Calculated properties

Task: estimate the TPSS result for HfZr2SiO8 (Pmmn, No. 59).
Answer: mean electron effective mass 0.98 m_e

Task: estimate the r2SCAN+D3(BJ)-ATM result for Ba2RuZnO6 (Fm-3m) (remark: not the ground state).
Answer: volume 13 Å³/atom

Task: estimate the HSE06 result for Mg6Ir2Ag (P-3m1).
Answer: density of states within about 0.2 eV of the Fermi level 0.366 states/eV per atom

Task: estimate the SevenNet-0 (machine-learned potential) result for W2CoAg4Cu (P4/mmm).
Answer: elastic constant C44 46.43 GPa and Poisson's ratio (Hill average) 0.346

Q: What does r²SCAN give for Ni2Pd4Ge3 (Amm2, No. 38)?
A: The longest distance from Ni to its first shell of neighbours is 3.165 Å.

Q: What does LDA (VWN) give for Na2InBiI6 (R3)?
A: The computed smallest direct gap is 1.608 eV.

Q: What does r²SCAN give for CdPb4S4Se (R3m, No. 160)?
A: The computed band gap is 0.8 eV.

Q: What does LDA give for TiIrRhCd (F-43m, No. 216)?
A: The density of states within about 0.2 eV of the Fermi level is 0.258 states/eV per atom and the mean Fermi velocity is 3.692 10⁵ m/s.

Task: estimate the PET-OMat-S (machine-learned potential) result for Ta2InSe2S2 (Cc, No. 9) (Cc order with 57% unlike pairs).
Answer: formation energy -0.9 eV/atom

Q: What does r²SCAN give for CrAu6In (P4/mmm, No. 123) (spins alternating (100) planes)?
A: The volume is 18 Å³/atom.

Q: What does HSE06 give for Ti7Te (Fm-3m, No. 225) (at 12 GPa)?
A: The density of states within about 0.2 eV of the Fermi level is 0.882 states/eV per atom.

Q: What does r²SCAN give for Sc2Fe2Al (Immm, No. 71)?
A: The formation energy is -0.1 eV/atom.

Q: What does GLLB-SC give for Mg2Cd8S6TeSe3 (Pm, No. 6) (at 6 GPa)?
A: The mean electron effective mass is 0.18 m_e.

Q: What does r2SCAN+rVV10 give for Mg4IrPtAl2 (P-6m2, No. 187)?
A: The density of states within about 0.2 eV of the Fermi level is 0.422 states/eV per atom.

Task: estimate the PBEsol result for Mg2Ge (P-62m, No. 189).
Answer: density of states within about 0.2 eV of the Fermi level 0.241 states/eV per atom and energy relative to the Fm-3m structure 42.84 meV/atom

Q: What does MACE-MPA-0 (machine-learned potential) give for fcc Ti?
A: The elastic constant C11 is 122.5 GPa, the elastic constant C12 is 128.2 GPa and the elastic constant C44 is 68.64 GPa.

Task: estimate the r²SCAN result for Ta2MoFe (Fm-3m, No. 225).
Answer: elastic constant C44 93.22 GPa, Poisson's ratio (Hill average) 0.291, longitudinal speed of sound in a polycrystal 5.355 km/s, transverse speed of sound in a polycrystal 2.905 km/s and elastic Debye temperature 388.1 K

Q: What does MACE-MPA-0 (machine-learned potential) give for Sc4SbTe2Se (I4/mmm, No. 139)?
A: The elastic constant C44 is 21.86 GPa, the Poisson's ratio (Hill average) is 0.270, the longitudinal speed of sound in a polycrystal is 4.513 km/s, the transverse speed of sound in a polycrystal is 2.535 km/s and the elastic Debye temperature is 289.9 K.

Q: What does PBEsol give for Al5InSb2As4 (P3m1, No. 156)?
A: The volume is 26 Å³/atom.

Task: estimate the PET-OMat-S (machine-learned potential) result for FeCo5Al4 (P4/mmm).
Answer: shear modulus (Hill average) 99.34 GPa, Young's modulus (Hill average) 250.0 GPa, elastic constant C11 256.4 GPa, elastic constant C12 129.8 GPa, elastic constant C13 132.2 GPa and elastic constant C33 251.5 GPa

Q: What does r²SCAN give for Ag7AuCd2Sb (Cm, No. 8)?
A: The formation energy is 0.0 eV/atom.

Q: What does PBEsol give for Sn3SiC (Ima2, No. 46) (at 4 GPa)?
A: The volume is 19 Å³/atom.

Q: What does HSE06 give for Ca7Bi3O2 (I4/mmm, No. 139)?
A: The volume is 25 Å³/atom.

Task: estimate the PBEsol result for BaAlCuS3 (Cmcm, No. 63).
Answer: computed band gap 0.8 eV